Relaxed structures from a DFT study of an adatom of Cl on free-standing monolayer GeSe (puckered)

They can include metastable forms and reference structures, such as a clean host or a free molecule. Learned potentials proposed many of the starting structures, and made any amorphous part.

A slab (ClGe50Se50, charge +2, net moment 1 μB), relaxed in r2SCAN+rVV10:
101
Lattice="18.8253 0 0 0 23.1651 0 0 0 19" pbc="T T F"
Ge 3.762 13.835 7.308
Ge 15.074 13.804 7.26
Ge 18.82 13.801 7.283
Ge 7.557 13.873 7.297
Ge 11.352 13.865 7.281
Ge 0.04 18.465 7.305
Se 16.953 21.576 7.276
Ge 11.357 9.093 7.393
Ge 15.083 9.093 7.44
Ge 3.754 9.224 7.411
Ge 7.586 9.217 7.371
Ge 18.795 9.167 7.448
Se 1.883 12.09 7.438
Se 5.665 12.13 7.433
Se 13.194 12.091 7.408
Se 16.945 12.071 7.416
Se 9.462 12.156 7.41
Se 9.439 16.769 7.42
Ge 3.768 18.528 7.45
Ge 7.532 18.499 7.389
Ge 11.301 18.536 7.372
Ge 15.104 18.568 7.39
Ge 11.17 0.008 7.515
Ge 14.89 0.097 7.477
Se 1.884 16.762 7.468
Se 5.63 16.773 7.456
Se 16.939 16.811 7.466
Se 13.262 16.868 7.497
Se 13.09 21.443 7.513
Se 9.426 7.43 7.613
Se 1.874 7.482 7.635
Se 5.675 7.526 7.553
Se 9.36 21.385 7.62
Ge 7.488 23.128 7.609
Ge 7.454 4.608 7.685
Ge 11.262 4.644 7.651
Se 13.224 7.346 7.686
Se 16.962 7.396 7.721
Se 5.605 21.413 7.721
Se 9.363 2.91 7.776
Se 13.161 2.888 7.775
Ge 3.718 4.538 7.766
Ge 15.191 4.451 7.824
Se 1.869 21.5 7.823
Ge 3.785 0.066 7.853
Se 5.614 2.849 7.999
Ge 0.03 4.425 7.96
Ge 18.813 0.019 8.202
Se 17.014 2.644 8.248
Se 1.926 2.8 8.374
Ge 17.055 20.69 9.488
Se 15.076 14.403 9.742
Se 11.317 9.846 9.819
Se 7.575 9.89 9.821
Se 3.759 14.435 9.789
Se 18.813 14.402 9.763
Se 7.561 14.455 9.77
Se 11.349 14.474 9.763
Se 11.318 19.019 9.847
Se 18.804 19.063 9.828
Se -0.001 9.866 9.89
Se 3.792 9.874 9.865
Se 15.058 9.851 9.864
Ge 1.89 11.593 9.92
Ge 5.683 11.611 9.907
Ge 9.465 11.604 9.882
Ge 13.184 11.579 9.884
Ge 16.931 11.583 9.901
Ge 1.867 16.125 9.921
Ge 16.942 16.114 9.929
Ge 5.66 16.165 9.912
Ge 9.443 16.193 9.88
Ge 13.235 16.157 9.943
Se 3.777 18.973 9.949
Se 7.548 18.951 9.881
Se 15.139 19.304 9.938
Se 14.753 0.35 9.974
Se 11.195 0.505 10.008
Ge 5.723 7.158 10.05
Ge 13.051 20.912 9.983
Se 7.589 0.428 10.097
Se 11.283 5.2 10.104
Se 7.52 5.314 10.102
Se 3.826 5.488 10.116
Ge 9.436 6.99 10.117
Ge 1.887 7.137 10.136
Ge 5.681 20.691 10.149
Ge 9.394 20.703 10.07
Ge 13.041 2.225 10.205
Ge 9.361 2.252 10.222
Se 15.076 5.181 10.221
Ge 13.185 6.916 10.187
Ge 16.922 6.994 10.226
Ge 1.956 20.75 10.218
Se 0.034 5.341 10.282
Se 3.88 0.356 10.353
Ge 5.753 2.118 10.443
Ge 16.719 1.767 10.627
Se 18.027 22.552 10.632
Ge 2.645 2.581 10.827
Cl 0.749 1.752 11.74

A slab (ClGe50Se50, charge +2, net moment 1 μB), relaxed in r2SCAN+rVV10:
101
Lattice="18.8253 0 0 0 23.1651 0 0 0 19" pbc="T T F"
Ge 0.002 9.188 7.216
Ge 3.773 9.196 7.215
Ge 7.53 9.204 7.213
Ge 11.288 9.196 7.215
Ge 15.059 9.188 7.216
Ge 3.79 4.545 7.344
Ge 11.27 4.545 7.344
Se 1.89 7.459 7.345
Se 5.655 7.462 7.332
Se 9.406 7.462 7.332
Se 13.171 7.459 7.345
Ge 0.008 13.849 7.341
Ge 15.053 13.849 7.34
Ge 7.53 4.525 7.358
Ge 0.014 4.575 7.357
Ge 15.047 4.575 7.357
Se 16.943 7.45 7.352
Se 1.899 12.13 7.397
Se 13.162 12.13 7.396
Se 16.943 12.123 7.386
Se 5.659 12.152 7.422
Se 9.401 12.152 7.422
Ge 3.777 13.873 7.354
Ge 7.53 13.897 7.363
Ge 11.284 13.873 7.353
Se 1.891 2.828 7.548
Se 13.17 2.828 7.548
Ge 0.016 18.443 7.504
Ge 15.045 18.443 7.504
Se 5.651 2.799 7.58
Se 9.41 2.799 7.58
Se 16.943 2.857 7.559
Se 16.943 16.733 7.596
Se 1.898 16.773 7.621
Se 13.163 16.773 7.62
Ge 3.76 18.564 7.591
Ge 7.53 18.584 7.615
Ge 11.301 18.564 7.59
Ge 7.53 23.128 7.58
Ge 3.785 23.155 7.599
Ge 11.276 23.155 7.598
Ge 0.045 0.06 7.662
Ge 15.016 0.06 7.662
Se 5.64 16.849 7.661
Se 9.421 16.849 7.661
Se 5.644 21.398 7.729
Se 9.417 21.398 7.729
Se 1.868 21.444 7.761
Se 13.193 21.444 7.76
Se 16.943 21.484 7.899
Se 0.004 9.77 9.693
Se 3.774 9.768 9.696
Se 7.53 9.765 9.698
Se 11.287 9.768 9.696
Se 15.057 9.77 9.693
Se 0.011 5.229 9.801
Se 3.777 5.234 9.782
Se 7.53 5.231 9.792
Se 11.283 5.234 9.782
Se 15.05 5.229 9.801
Ge 1.898 6.968 9.823
Ge 5.656 6.97 9.809
Ge 9.405 6.97 9.809
Ge 13.163 6.968 9.824
Ge 16.943 6.962 9.831
Ge 1.89 11.492 9.845
Ge 13.17 11.492 9.845
Ge 16.943 11.491 9.836
Se 0.006 14.327 9.84
Se 15.055 14.327 9.84
Ge 5.654 11.493 9.867
Ge 9.407 11.493 9.866
Se 3.775 14.368 9.852
Se 7.53 14.409 9.856
Se 11.285 14.368 9.851
Se 3.763 0.61 10.042
Se 7.531 0.581 10.029
Se 11.298 0.61 10.042
Ge 1.93 2.425 10.048
Ge 13.131 2.425 10.047
Ge 16.943 2.456 10.049
Ge 16.943 16.025 10.049
Ge 16.943 20.303 9.967
Se 0.03 0.725 10.057
Se 15.031 0.724 10.057
Ge 5.662 2.333 10.076
Ge 9.399 2.333 10.075
Ge 1.886 16.046 10.06
Ge 13.175 16.046 10.059
Ge 5.644 16.117 10.091
Ge 9.417 16.117 10.09
Se 0.068 18.95 10.055
Se 14.992 18.951 10.055
Se 3.738 19.109 10.07
Se 7.53 19.092 10.088
Se 11.323 19.109 10.069
Ge 5.652 20.837 10.203
Ge 9.409 20.837 10.203
Ge 1.907 20.87 10.212
Ge 13.153 20.87 10.211
Cl 16.943 21.425 11.787

A slab (ClGe50Se50, charge +1), relaxed in r2SCAN+rVV10:
101
Lattice="18.8253 0 0 0 23.1651 0 0 0 19" pbc="T T F"
Ge 0.004 9.192 7.32
Ge 3.777 9.199 7.317
Ge 7.531 9.203 7.313
Ge 11.284 9.198 7.318
Ge 15.056 9.192 7.321
Ge 0.006 13.816 7.335
Ge 3.773 13.844 7.344
Ge 11.289 13.845 7.346
Ge 15.055 13.816 7.335
Ge 7.531 4.55 7.383
Ge 0.011 4.599 7.387
Ge 3.786 4.57 7.366
Ge 11.275 4.567 7.37
Ge 15.048 4.599 7.388
Ge 7.531 13.875 7.353
Ge 0.018 18.426 7.383
Ge 15.046 18.43 7.383
Ge 3.758 18.543 7.447
Ge 11.303 18.545 7.449
Se 13.173 2.847 7.546
Se 1.887 2.85 7.542
Se 1.893 7.472 7.47
Se 5.657 7.471 7.462
Se 9.405 7.469 7.464
Se 13.168 7.472 7.472
Se 16.943 7.463 7.475
Se 1.897 12.107 7.467
Se 5.661 12.137 7.483
Se 9.403 12.139 7.484
Se 13.164 12.107 7.468
Se 16.943 12.098 7.463
Se 16.943 16.724 7.518
Se 1.895 16.757 7.537
Se 13.169 16.762 7.54
Ge 7.531 18.557 7.456
Ge 7.531 23.134 7.452
Ge 3.787 23.161 7.474
Ge 11.274 23.162 7.479
Ge 0.046 0.071 7.558
Ge 15.014 0.072 7.562
Se 5.649 2.823 7.558
Se 9.412 2.822 7.56
Se 16.942 2.88 7.565
Se 5.636 16.831 7.567
Se 9.427 16.831 7.568
Se 5.643 21.405 7.598
Se 9.418 21.406 7.601
Se 1.861 21.453 7.624
Se 13.198 21.453 7.629
Se 16.943 21.5 7.784
Se 0.012 5.201 9.834
Se 3.777 5.194 9.811
Se 7.53 5.183 9.825
Se 11.283 5.193 9.814
Se 15.049 5.201 9.835
Se 0.006 9.784 9.778
Se 3.778 9.793 9.777
Se 7.531 9.791 9.774
Se 11.283 9.793 9.779
Se 15.055 9.784 9.779
Se 0.006 14.375 9.809
Se 3.776 14.413 9.816
Se 11.286 14.414 9.818
Se 15.057 14.375 9.809
Se 7.531 14.462 9.82
Ge 16.943 20.302 9.836
Se 7.53 0.548 9.911
Se 3.763 0.569 9.928
Se 11.297 0.569 9.933
Ge 1.903 6.929 9.938
Ge 5.658 6.921 9.929
Ge 9.403 6.92 9.931
Ge 13.158 6.929 9.94
Ge 16.943 6.928 9.943
Ge 1.891 11.508 9.926
Ge 5.656 11.516 9.938
Ge 9.405 11.516 9.939
Ge 13.17 11.507 9.927
Ge 16.943 11.502 9.924
Se 0.074 18.961 9.921
Se 14.986 18.962 9.923
Se 3.738 19.123 9.917
Se 7.53 19.099 9.922
Se 11.322 19.124 9.92
Se 0.031 0.678 9.963
Se 15.03 0.678 9.967
Ge 5.66 2.291 10.03
Ge 9.399 2.291 10.032
Ge 1.931 2.377 10.021
Ge 13.13 2.376 10.027
Ge 16.943 2.407 10.037
Ge 1.887 16.091 9.986
Ge 13.175 16.091 9.988
Ge 16.944 16.073 9.98
Ge 5.642 16.167 10.008
Ge 9.419 16.168 10.009
Ge 5.656 20.841 10.058
Ge 9.404 20.841 10.06
Ge 1.912 20.884 10.067
Ge 13.148 20.884 10.071
Cl 16.947 21.386 11.687

A slab (ClGe50Se50, net moment 1 μB), relaxed in r2SCAN+rVV10:
101
Lattice="18.8253 0 0 0 23.1651 0 0 0 19" pbc="T T F"
Ge 0.016 23.105 7.028
Ge 15.046 23.105 7.028
Se 16.944 21.452 7.083
Ge -0.001 4.587 7.178
Ge 3.76 4.594 7.195
Ge 7.53 4.585 7.192
Ge 11.301 4.593 7.195
Ge 15.062 4.586 7.177
Ge 0.002 9.237 7.242
Ge 3.77 9.232 7.246
Ge 11.291 9.232 7.246
Ge 15.059 9.237 7.241
Ge 3.765 18.499 7.238
Ge 7.53 18.477 7.229
Ge 11.295 18.5 7.237
Ge 3.758 23.087 7.152
Ge 7.53 23.114 7.172
Ge 11.303 23.086 7.151
Se 1.884 2.866 7.31
Se 5.642 2.859 7.305
Se 9.419 2.859 7.305
Se 13.178 2.865 7.31
Se 16.943 2.855 7.298
Ge 7.53 9.232 7.252
Ge 0.002 13.863 7.266
Ge 3.759 13.872 7.27
Ge 7.53 13.879 7.275
Ge 11.301 13.872 7.269
Ge 15.059 13.863 7.266
Ge 15.079 18.521 7.261
Ge 18.808 18.521 7.26
Se 1.879 21.348 7.278
Se 13.182 21.347 7.276
Se 5.654 21.379 7.316
Se 9.407 21.379 7.315
Se 1.885 7.507 7.362
Se 5.651 7.501 7.374
Se 9.41 7.501 7.374
Se 13.176 7.507 7.361
Se 16.943 7.51 7.356
Se 1.884 12.137 7.404
Se 13.177 12.137 7.404
Se 16.943 12.139 7.402
Se 5.646 12.151 7.405
Se 9.415 12.151 7.405
Se 1.865 16.793 7.395
Se 5.64 16.758 7.389
Se 9.42 16.758 7.389
Se 13.196 16.794 7.393
Se 16.943 16.774 7.39
Se 15.083 0.461 9.503
Se 18.803 0.461 9.502
Se 3.754 0.522 9.606
Se 7.53 0.549 9.624
Se 11.307 0.521 9.606
Se 15.066 5.156 9.637
Se 18.82 5.156 9.638
Ge 13.222 2.21 9.75
Ge 16.943 2.186 9.734
Se 7.53 5.144 9.656
Se 3.759 5.154 9.657
Se 11.301 5.153 9.656
Se 0 9.802 9.703
Se 3.767 9.804 9.705
Se 7.53 9.815 9.708
Se 11.294 9.804 9.705
Se 15.061 9.802 9.702
Se 0 14.458 9.721
Se 3.758 14.468 9.724
Se 7.53 14.467 9.73
Se 11.303 14.468 9.723
Se 15.06 14.458 9.72
Se 0.015 19.088 9.735
Se 3.76 19.12 9.683
Se 7.53 19.097 9.674
Se 11.3 19.12 9.682
Se 15.045 19.089 9.736
Ge 1.839 2.21 9.75
Ge 5.632 2.262 9.755
Ge 9.429 2.262 9.754
Ge 1.875 6.88 9.808
Ge 5.648 6.873 9.819
Ge 9.414 6.873 9.819
Ge 13.186 6.88 9.807
Ge 16.943 6.882 9.801
Ge 5.645 16.196 9.849
Ge 9.416 16.196 9.848
Ge 13.185 16.192 9.85
Ge 16.943 16.184 9.847
Ge 16.943 20.715 9.764
Ge 5.655 20.836 9.784
Ge 9.405 20.836 9.783
Ge 1.888 20.87 9.764
Ge 13.171 20.871 9.762
Ge 1.882 11.528 9.855
Ge 5.644 11.538 9.856
Ge 9.416 11.538 9.855
Ge 13.178 11.529 9.854
Ge 16.943 11.528 9.853
Ge 1.875 16.191 9.851
Cl 16.946 21.15 11.972

A slab (ClGe50Se50, net moment 1 μB), relaxed in r2SCAN+rVV10:
101
Lattice="18.8253 0 0 0 23.1651 0 0 0 19" pbc="T T F"
Ge 0.02 23.105 7.041
Ge 15.042 23.106 7.041
Se 16.943 21.452 7.075
Ge 3.759 4.582 7.203
Ge 7.531 4.574 7.204
Ge 11.302 4.582 7.203
Ge 15.064 4.569 7.182
Ge 18.822 4.569 7.182
Ge 0.003 9.226 7.216
Ge 3.771 9.219 7.225
Ge 7.531 9.218 7.235
Ge 11.29 9.219 7.226
Ge 15.058 9.226 7.216
Ge 0.002 13.859 7.232
Ge 3.761 13.869 7.245
Ge 11.3 13.869 7.245
Ge 15.059 13.859 7.232
Ge 3.77 18.503 7.236
Ge 7.53 18.48 7.232
Ge 11.291 18.503 7.236
Ge 3.761 23.088 7.173
Ge 7.531 23.116 7.196
Ge 11.3 23.088 7.173
Se 5.642 2.85 7.326
Se 9.419 2.85 7.326
Se 16.943 2.839 7.326
Se 1.883 2.852 7.329
Se 13.178 2.852 7.329
Se 1.885 7.496 7.349
Se 13.176 7.496 7.349
Se 16.943 7.501 7.34
Ge 7.531 13.877 7.256
Ge 15.076 18.528 7.257
Ge 18.811 18.528 7.257
Se 1.882 21.348 7.289
Se 13.179 21.348 7.289
Se 5.655 21.379 7.336
Se 9.406 21.379 7.336
Se 5.652 7.488 7.366
Se 9.41 7.488 7.366
Se 1.885 12.133 7.374
Se 5.646 12.148 7.381
Se 9.415 12.148 7.382
Se 13.176 12.133 7.374
Se 16.943 12.135 7.369
Se 1.865 16.8 7.377
Se 5.642 16.759 7.382
Se 9.419 16.759 7.382
Se 13.196 16.8 7.378
Se 16.943 16.781 7.371
Se 15.083 0.443 9.519
Se 18.803 0.443 9.519
Se 3.753 0.517 9.628
Se 7.53 0.548 9.65
Se 11.308 0.517 9.629
Se 15.067 5.16 9.636
Se 18.82 5.16 9.636
Se 7.53 5.145 9.664
Se 3.757 5.155 9.661
Se 11.304 5.155 9.661
Se -0.001 9.803 9.674
Se 3.766 9.803 9.681
Se 7.53 9.814 9.689
Se 11.295 9.803 9.682
Se 15.062 9.802 9.674
Se -0.001 14.452 9.688
Se 3.755 14.461 9.7
Se 7.531 14.457 9.712
Se 11.306 14.461 9.7
Se 15.062 14.452 9.688
Se 0.015 19.084 9.736
Se 3.761 19.109 9.686
Se 7.53 19.086 9.682
Se 11.3 19.109 9.686
Se 15.047 19.084 9.736
Ge 1.835 2.2 9.77
Ge 13.226 2.2 9.771
Ge 16.943 2.165 9.764
Ge 5.631 2.26 9.778
Ge 9.43 2.26 9.778
Ge 1.873 6.884 9.799
Ge 5.646 6.874 9.816
Ge 9.415 6.874 9.816
Ge 13.188 6.884 9.799
Ge 16.943 6.888 9.79
Ge 1.881 11.528 9.826
Ge 5.644 11.536 9.832
Ge 9.417 11.536 9.832
Ge 13.18 11.528 9.826
Ge 16.943 11.529 9.822
Ge 1.873 16.184 9.83
Ge 5.644 16.186 9.838
Ge 9.417 16.186 9.838
Ge 13.188 16.184 9.831
Ge 16.943 16.178 9.823
Ge 16.944 20.715 9.757
Ge 5.655 20.824 9.801
Ge 9.406 20.824 9.801
Ge 1.891 20.861 9.775
Ge 13.17 20.861 9.775
Cl 16.943 21.175 11.959

A slab (ClGe50Se50, charge +1), relaxed in HSE06:
101
Lattice="18.9911 0 0 0 23.0254 0 0 0 19" pbc="T T F"
Ge 0.005 9.144 7.305
Ge 15.189 9.144 7.305
Ge 3.811 9.15 7.301
Ge 7.597 9.155 7.294
Ge 11.382 9.15 7.301
Ge 0.006 13.737 7.317
Ge 15.187 13.737 7.318
Ge 3.806 13.769 7.326
Ge 7.597 13.801 7.333
Ge 11.388 13.77 7.326
Ge 7.597 4.533 7.374
Ge 0.014 4.591 7.377
Ge 3.823 4.555 7.358
Ge 11.371 4.554 7.357
Ge 15.18 4.591 7.377
Se 1.911 7.421 7.437
Se 5.707 7.419 7.428
Se 9.486 7.419 7.428
Se 13.283 7.421 7.437
Se 17.092 7.412 7.441
Se 1.916 12.027 7.431
Se 13.278 12.028 7.432
Se 17.092 12.017 7.427
Se 5.71 12.062 7.449
Se 9.483 12.062 7.449
Ge 0.013 18.326 7.367
Ge 15.18 18.326 7.37
Ge 3.79 18.455 7.438
Ge 7.597 18.473 7.446
Ge 11.404 18.455 7.438
Ge 7.597 23.016 7.444
Ge 3.82 0.024 7.47
Ge 11.374 0.023 7.47
Se 1.904 2.834 7.513
Se 5.699 2.802 7.532
Se 9.494 2.801 7.532
Se 13.289 2.834 7.513
Se 17.092 2.872 7.529
Se 17.092 16.618 7.489
Se 1.909 16.664 7.516
Se 5.684 16.742 7.539
Se 9.51 16.742 7.539
Se 13.284 16.664 7.517
Ge 0.048 0.102 7.561
Ge 15.146 0.101 7.562
Se 1.877 21.34 7.6
Se 5.691 21.285 7.567
Se 9.502 21.285 7.567
Se 13.316 21.34 7.6
Se 17.093 21.379 7.8
Se 0.013 5.171 9.828
Se 3.813 5.164 9.803
Se 7.597 5.152 9.816
Se 11.381 5.164 9.803
Se 15.18 5.17 9.827
Se 0.007 9.719 9.763
Se 3.813 9.728 9.762
Se 7.597 9.727 9.757
Se 11.38 9.728 9.762
Se 15.186 9.719 9.764
Se 0.005 14.277 9.792
Se 3.81 14.323 9.798
Se 11.383 14.323 9.799
Se 15.188 14.277 9.792
Se 7.597 14.376 9.8
Ge 17.093 20.176 9.841
Se 7.597 0.544 9.905
Se 3.795 0.57 9.928
Se 11.399 0.57 9.928
Ge 1.921 6.902 9.907
Ge 5.709 6.894 9.897
Ge 9.484 6.894 9.898
Ge 13.272 6.902 9.907
Ge 17.092 6.901 9.912
Ge 1.909 11.446 9.891
Ge 13.285 11.446 9.892
Ge 17.092 11.439 9.89
Ge 5.706 11.455 9.904
Ge 9.487 11.455 9.904
Ge 17.092 15.977 9.95
Se 0.067 18.849 9.905
Se 15.127 18.85 9.907
Se 3.77 19.021 9.906
Se 7.597 18.997 9.912
Se 11.423 19.021 9.907
Se 0.035 0.704 9.965
Se 15.159 0.704 9.965
Ge 5.712 2.291 10.006
Ge 9.482 2.291 10.006
Ge 1.951 2.393 9.998
Ge 13.243 2.393 9.997
Ge 17.092 2.434 10.004
Ge 1.903 15.996 9.962
Ge 13.291 15.997 9.963
Ge 5.692 16.084 9.977
Ge 9.501 16.084 9.977
Ge 5.706 20.742 10.027
Ge 9.487 20.742 10.027
Ge 1.934 20.785 10.04
Ge 13.259 20.786 10.041
Cl 17.094 21.235 11.706

A slab (ClGe50Se50, net moment 1 μB), relaxed in HSE06:
101
Lattice="18.9911 0 0 0 23.0254 0 0 0 19" pbc="T T F"
Ge 0.012 22.982 7.029
Ge 15.181 22.982 7.03
Ge 0.001 4.564 7.121
Ge 3.796 4.567 7.139
Ge 7.597 4.553 7.139
Ge 11.397 4.567 7.14
Ge 15.191 4.564 7.121
Ge 0.002 9.182 7.147
Ge 15.191 9.182 7.148
Se 17.092 21.323 7.129
Ge 3.792 22.964 7.135
Ge 11.402 22.964 7.136
Se 17.092 2.834 7.237
Ge 3.803 9.177 7.151
Ge 7.597 9.176 7.154
Ge 11.389 9.177 7.151
Ge 0.002 13.788 7.177
Ge 3.795 13.796 7.178
Ge 7.596 13.805 7.183
Ge 11.398 13.796 7.178
Ge 15.191 13.788 7.177
Ge 3.796 18.403 7.189
Ge 7.596 18.386 7.183
Ge 11.397 18.403 7.19
Ge 15.208 18.41 7.205
Ge 18.976 18.41 7.204
Se 1.895 21.224 7.244
Se 13.298 21.223 7.244
Ge 7.597 22.988 7.15
Se 1.901 2.841 7.257
Se 5.692 2.827 7.252
Se 9.501 2.827 7.253
Se 13.292 2.84 7.258
Se 5.701 7.444 7.269
Se 9.492 7.444 7.27
Se 1.902 7.451 7.259
Se 13.291 7.451 7.259
Se 17.092 7.454 7.255
Se 1.901 12.058 7.286
Se 5.697 12.072 7.286
Se 9.496 12.072 7.287
Se 13.292 12.058 7.286
Se 17.092 12.06 7.285
Se 1.885 16.685 7.318
Se 5.691 16.662 7.309
Se 9.502 16.662 7.31
Se 13.308 16.686 7.319
Se 17.091 16.664 7.309
Se 5.702 21.251 7.272
Se 9.491 21.251 7.272
Se 15.209 0.488 9.493
Se 18.976 0.489 9.493
Se 3.786 0.522 9.589
Se 7.596 0.544 9.603
Se 11.407 0.522 9.59
Se 3.795 5.133 9.594
Se 7.596 5.121 9.596
Se 11.398 5.133 9.595
Se 15.197 5.137 9.576
Se 18.987 5.136 9.576
Se 0 9.741 9.607
Se 3.801 9.742 9.608
Se 11.391 9.742 9.608
Se 15.192 9.74 9.607
Se 7.596 9.751 9.61
Se 0.001 14.347 9.637
Se 15.192 14.346 9.637
Se 3.795 14.356 9.636
Se 7.596 14.36 9.642
Se 11.398 14.356 9.637
Se 3.793 18.99 9.64
Se 7.596 18.97 9.634
Se 11.4 18.99 9.641
Ge 1.866 2.231 9.706
Ge 13.328 2.23 9.707
Ge 17.092 2.215 9.683
Ge 5.684 2.264 9.707
Ge 9.508 2.263 9.708
Ge 1.893 6.864 9.712
Ge 5.698 6.856 9.722
Ge 9.495 6.856 9.722
Ge 13.299 6.864 9.712
Ge 17.092 6.867 9.707
Ge 1.9 11.469 9.737
Ge 5.696 11.477 9.738
Ge 9.497 11.477 9.738
Ge 13.292 11.469 9.738
Ge 17.092 11.468 9.737
Se 0.021 18.942 9.688
Se 15.171 18.942 9.69
Ge 1.906 20.739 9.722
Ge 5.703 20.709 9.736
Ge 9.489 20.71 9.736
Ge 13.286 20.739 9.722
Ge 1.896 16.078 9.77
Ge 5.695 16.09 9.762
Ge 9.498 16.089 9.762
Ge 13.297 16.077 9.771
Ge 17.092 16.074 9.763
Ge 17.092 20.54 9.756
Cl 17.095 20.947 11.971

A slab (ClGe50Se50, charge -1), relaxed in r2SCAN+rVV10:
101
Lattice="18.8253 0 0 0 23.1651 0 0 0 19" pbc="T T F"
Se 16.943 21.349 6.768
Ge 15.11 23.016 6.807
Ge 18.776 23.016 6.807
Ge 3.744 4.578 6.9
Ge 7.531 4.573 6.893
Ge 11.317 4.578 6.9
Ge 15.074 4.556 6.885
Ge 18.813 4.556 6.885
Ge 3.757 9.243 6.915
Ge 7.531 9.244 6.915
Ge 11.304 9.243 6.915
Ge 15.066 9.251 6.92
Ge 18.82 9.251 6.92
Ge 7.53 13.873 6.944
Ge 11.303 13.897 6.949
Ge 3.722 23.059 6.916
Ge 7.53 23.111 6.922
Ge 11.338 23.06 6.915
Se 16.943 2.826 7.02
Se 1.877 2.851 7.035
Se 5.638 2.856 7.032
Se 9.423 2.856 7.032
Se 13.185 2.851 7.035
Se 1.873 7.518 7.04
Se 5.643 7.517 7.041
Se 9.418 7.517 7.041
Se 13.188 7.518 7.04
Se 16.943 7.522 7.043
Se 5.639 12.148 7.05
Se 9.422 12.148 7.049
Ge 3.758 13.897 6.95
Ge 15.063 13.93 6.979
Ge 18.823 13.93 6.98
Ge 3.77 18.498 6.972
Ge 7.53 18.471 6.951
Ge 11.291 18.498 6.97
Se 1.868 12.177 7.077
Se 13.194 12.177 7.076
Se 16.944 12.195 7.092
Se 5.654 16.749 7.092
Se 9.406 16.749 7.091
Se 1.874 16.818 7.107
Se 13.188 16.818 7.105
Se 16.943 16.842 7.132
Ge 15.093 18.613 7.073
Ge 18.794 18.613 7.075
Se 1.876 21.31 7.066
Se 13.185 21.31 7.065
Se 5.652 21.383 7.068
Se 9.409 21.383 7.067
Se 15.083 0.466 9.31
Se 18.803 0.467 9.31
Se 7.531 5.181 9.342
Se 15.069 5.173 9.34
Se 18.818 5.173 9.34
Se 3.751 0.53 9.358
Se 11.31 0.53 9.358
Se 7.531 0.562 9.368
Se 3.757 5.184 9.351
Se 11.304 5.184 9.35
Se 3.757 9.827 9.366
Se 7.531 9.831 9.364
Se 11.304 9.828 9.366
Se 15.066 9.835 9.373
Se 18.821 9.835 9.374
Se 3.767 14.449 9.401
Se 7.531 14.419 9.402
Se 11.294 14.45 9.399
Se 0.003 14.498 9.43
Se 15.058 14.498 9.429
Se 3.79 19.079 9.425
Se 7.531 19.078 9.4
Se 11.271 19.079 9.423
Ge 1.821 2.208 9.487
Ge 13.241 2.208 9.487
Ge 16.943 2.181 9.483
Ge 5.623 2.266 9.485
Ge 9.438 2.266 9.485
Ge 1.866 6.9 9.488
Ge 5.643 6.905 9.488
Ge 9.418 6.905 9.488
Ge 13.195 6.9 9.488
Ge 16.943 6.897 9.49
Ge 1.878 11.561 9.519
Ge 5.642 11.557 9.498
Ge 9.419 11.557 9.497
Ge 13.183 11.561 9.518
Ge 16.943 11.567 9.53
Ge 5.655 16.16 9.539
Ge 9.406 16.16 9.539
Ge 13.166 16.217 9.55
Se 0.035 19.03 9.543
Se 15.026 19.031 9.54
Ge 1.872 20.791 9.549
Ge 5.655 20.809 9.527
Ge 9.406 20.809 9.526
Ge 13.189 20.791 9.547
Ge 1.895 16.217 9.552
Ge 16.943 16.244 9.572
Ge 16.943 20.756 9.974
Cl 16.939 20.372 12.232

A slab (ClGe50Se50, charge -1), relaxed in HSE06:
101
Lattice="18.9911 0 0 0 23.0254 0 0 0 19" pbc="T T F"
Ge 7.596 4.542 6.819
Ge 15.205 4.533 6.809
Ge 18.979 4.533 6.809
Ge 3.777 4.55 6.824
Ge 11.416 4.551 6.824
Ge 3.79 9.196 6.835
Ge 7.596 9.198 6.835
Ge 11.403 9.196 6.835
Ge 15.198 9.204 6.84
Ge 18.986 9.203 6.839
Se 17.092 21.172 6.751
Ge 15.249 22.848 6.754
Ge 18.934 22.847 6.754
Se 1.893 2.824 6.949
Se 5.686 2.824 6.947
Se 9.507 2.824 6.946
Se 13.3 2.824 6.949
Se 17.092 2.804 6.93
Se 1.889 7.468 6.94
Se 5.693 7.467 6.94
Se 9.5 7.467 6.94
Se 13.304 7.468 6.94
Se 17.092 7.472 6.943
Se 5.689 12.067 6.95
Se 9.505 12.067 6.95
Ge 3.792 13.82 6.88
Ge 7.597 13.795 6.875
Ge 11.401 13.821 6.881
Ge -0.001 13.856 6.911
Ge 15.195 13.856 6.911
Ge 3.803 18.382 6.917
Ge 7.597 18.355 6.898
Ge 11.39 18.382 6.918
Ge 3.753 22.911 6.862
Ge 11.44 22.911 6.862
Ge 7.596 22.969 6.867
Se 1.883 12.099 6.978
Se 13.31 12.099 6.979
Se 17.092 12.118 6.995
Se 5.706 16.63 7.014
Se 9.487 16.63 7.015
Se 1.892 16.702 7.027
Se 13.301 16.702 7.027
Se 17.092 16.729 7.048
Ge 15.228 18.505 7.033
Ge 18.955 18.505 7.032
Se 1.892 21.151 7.002
Se 5.701 21.237 6.998
Se 9.492 21.237 6.998
Se 13.301 21.151 7.002
Se 15.212 0.463 9.24
Se 18.972 0.463 9.241
Se 3.781 0.519 9.3
Se 11.411 0.52 9.3
Se 7.596 0.552 9.31
Se 7.596 5.144 9.264
Se 15.201 5.141 9.261
Se 18.983 5.141 9.261
Se 3.79 5.15 9.272
Se 11.402 5.15 9.272
Se 3.789 9.759 9.287
Se 7.596 9.761 9.285
Se 11.404 9.759 9.287
Se 15.198 9.768 9.294
Se 18.986 9.768 9.294
Se 3.803 14.338 9.336
Se 7.597 14.304 9.338
Se 11.39 14.338 9.336
Se 7.596 18.947 9.348
Ge 1.837 2.204 9.403
Ge 13.356 2.205 9.403
Ge 17.092 2.178 9.392
Ge 5.671 2.259 9.402
Ge 9.521 2.259 9.402
Ge 1.883 6.87 9.388
Ge 5.692 6.873 9.387
Ge 9.501 6.873 9.387
Ge 13.31 6.87 9.388
Ge 17.092 6.867 9.392
Ge 1.895 11.496 9.421
Ge 5.692 11.492 9.398
Ge 9.501 11.492 9.398
Ge 13.298 11.496 9.421
Ge 17.092 11.502 9.433
Se 0.004 14.395 9.365
Se 15.189 14.396 9.365
Se 3.829 18.942 9.374
Se 11.364 18.942 9.374
Ge 5.705 16.049 9.461
Ge 9.488 16.049 9.461
Ge 1.913 16.114 9.471
Ge 13.28 16.115 9.472
Ge 17.092 16.145 9.488
Se 0.048 18.869 9.509
Se 15.145 18.869 9.51
Ge 1.893 20.649 9.485
Ge 13.3 20.649 9.486
Ge 5.705 20.679 9.458
Ge 9.487 20.68 9.458
Ge 17.092 20.555 10.01
Cl 17.092 20.068 12.249
